DFT results

ordered Sn₀.₅Ge₀.₂₅Si₀.₂₅ in R3m, +2.4% equibiaxial strain in (0001) / PET-OMat-S (machine-learned potential) / energy relative to the unstrained cell 11.12 meV/atom / mean in-plane stress, positive in tension 2.412 GPa